Simulation summary

Crystal & System & Functional & Remark & Result \\
\hline
amorphous Si3N4 with 4.3 NH2 and 4.3 NH per nm², carrying the product of N-H* + Ru(dmpd)2 → N-Ru(dmpd)* + Hdmpd & reaction Ru(dmpd)* + H2 → RuH(dmpd)* + H* (with that H on an atom that held the fragment), 1.16 nm² cell & optB88-vdW//r²SCAN+rVV10 & not checked against measurements; its edge-sharing tetrahedra may be unusually reactive; one patch of a glass that a learned potential made; the precursor's own reaction is doubtful; the slab has a lower form & transition-state energy relative to the adsorbed state 0.56 eV; ETS relative to the separated reactants 0.49 eV; ΔE_rxn (separated reactants → adsorbed products) -0.21 eV \\
bare TiN(100) slab & reaction [C5H7O2]* + Ru(cymene)(chd) → [C5H7O2]Ru(cymene)* + chd (Ru(cymene)(chd) = (1,3-cyclohexadiene)(p-cymene)ruthenium) at a full inhibitor layer of acetylacetone (enol) (bound by Hacac → C5H7O2* + ½ H2; 3.4 per nm²), less one molecule per cell,, 1.78 nm² cell & r²SCAN+rVV10 & not checked against measurements; a higher saddle may lie on the way; from a constrained structure, not a true saddle; its electronic state is in doubt & transition-state energy relative to the adsorbed state 2.84 eV \\
bare NiAl(110) slab & reaction Hf(NMe2)4 → C8H23HfN4* + H* (by C-H scission; Hf(NMe2)4 = tetrakis(dimethylamido)hafnium) at a full inhibitor layer of butanethiol (bound by BuSH → C4H9S* + ½ H2; 6.5 per nm²), 0.92 nm² cell & rev-vdW-DF2//r²SCAN+rVV10 & not checked against measurements; a surface atom is drawn up, over an unknown barrier; crowded by its periodic images; from a constrained structure, not a true saddle; the inhibitors move aside, over an unknown barrier & transition-state energy relative to the adsorbed state 6.91 eV \\
0.50 ML O/W(110) in the (2×1) phase (3-fold hollow sites) & reaction MoOCl4 → MoOCl3* + Cl*, 1.13 nm² cell & optB88-vdW//r²SCAN+rVV10 & r2SCAN+rVV10 missed its lab check on barriers; a structure isn't fully relaxed; includes a rearrangement of the surface & transition-state energy relative to the adsorbed state 0.01 eV \\
α-cristobalite SiO2(101) slab terminated with OCH3 at 4.9 groups/nm² & reaction OMe* + MoOCl4 → MoOCl4(OMe)* (bound by one of its O in the place of that OMe), 1.63 nm² cell & ωB97M-V//r²SCAN+rVV10 & r2SCAN+rVV10 missed its lab check on barriers; an unconfirmed saddle & transition-state energy relative to the adsorbed state 1.50 eV; ETS relative to the separated reactants 0.69 eV \\
bare Co(0001) & reaction C2H5O* + H2 → EtOH + H* at a full inhibitor layer of ethanol (bound by EtOH → C2H5O* + ½ H2; 5.4 per nm²), 1.47 nm² cell & rev-vdW-DF2//r²SCAN+rVV10 & r2SCAN+rVV10 missed its lab check on layers' densities and losses; a bond of the adsorbed molecule is much longer than in the gas & transition-state energy relative to the adsorbed state 0.55 eV \\
hydroxylated m-ZrO2(-111), bridging OH coverage 4.5 nm⁻² & reaction C2H5O* + H2 → EtOH + H* at a full inhibitor layer of ethanol (bound by EtOH + OH* → C2H5O* + H2O; 4.5 per nm²), 1.33 nm² cell & r²SCAN+rVV10 & this method missed its lab check on layers' densities and losses & transition-state energy relative to the adsorbed state 1.33 eV; ETS relative to the separated reactants 1.21 eV; ΔE_rxn (separated reactants → adsorbed products) 0.88 eV; net reaction energy with reactants and products at infinite separation 2.04 eV; reaction energy for desorption of the gaseous product 1.17 eV \\
amorphous Ta2O5 with 4.7 OH per nm² & reaction O-H* + MoCp2H2 → O-MoH(C5H5)2* + H2 (MoCp2H2 = bis(cyclopentadienyl)dihydridomolybdenum), 1.27 nm² cell & optB88-vdW//r²SCAN+rVV10 & r2SCAN+rVV10 missed its lab check on barriers; a lower path may exist; a structure isn't fully relaxed; one patch of a glass that a learned potential made; the slab has a lower form & transition-state energy relative to the adsorbed state 1.35 eV; ETS relative to the separated reactants -0.11 eV \\
H-terminated Ge(100)-(2×1), one H per surface dimer atom & reaction Ge-H* + SiCl4 → Ge-SiCl3* + HCl, 1.28 nm² cell & ωB97M-V//r²SCAN+rVV10 & r2SCAN+rVV10 missed its lab check on barriers & transition-state energy relative to the adsorbed state 2.06 eV; ETS relative to the separated reactants 1.62 eV \\
bare Ru(0001) & reaction C4H10N* → C4H9N + H* at a full inhibitor layer of butylamine (bound by BuNH2 → C4H10N* + ½ H2; 2.5 per nm²), 1.57 nm² cell & rev-vdW-DF2//r²SCAN+rVV10 & r2SCAN+rVV10 missed its lab check on layers' densities and losses & kinetic barrier 0.67 eV; heat of reaction at the DFT energy level (ΔE), to adsorbed products -0.06 eV; ΔE_rxn (separated products) 1.50 eV; reaction energy for desorption of the gaseous product 1.55 eV \\
amorphous TiO2 surface with 4.1 OH groups per nm² after chemisorption of Mo(C6H6)2 as Mo(C6H6)* with elimination of C6H6 & reaction Mo(C6H6)* + H2 → Mo(H2)* + C6H6 (with the co-reactant's H-H bond parted), 1.46 nm² cell & optB88-vdW//r²SCAN+rVV10 & not checked against measurements; a lower path may exist; a spin crossing wasn't calculated; one patch of a glass that a learned potential made; the precursor's own reaction is doubtful & transition-state energy relative to the adsorbed state 1.02 eV; ETS relative to the separated reactants 0.48 eV \\
disordered RuO2 layer on Ru(0001), with 3.8 OH per nm² (a model of ruthenium's native oxide), carrying the product of O-H* + Mo(NMe2)4 → O-Mo(NMe2)3* + HNMe2 & reaction Mo(NMe2)3* + H2 → MoH(NMe2)2* + HNMe2, 1.57 nm² cell & rev-vdW-DF2//r²SCAN+rVV10 & not checked against measurements; its electronic state is in doubt; one patch of a glass that a learned potential made; the precursor's own reaction is doubtful & transition-state energy relative to the adsorbed state 2.18 eV; ETS relative to the separated reactants 1.95 eV; ΔE_rxn (separated reactants → adsorbed products) 0.28 eV; net reaction energy with reactants and products at infinite separation 1.05 eV; reaction energy for desorption of the gaseous product 0.78 eV \\